Simulation summary

## La3Pt4Si2 (space group C2/m, No. 12)
r²SCAN results
wavelength of the reflectance dip: 470 nm
reflectivity at the dip: 37 %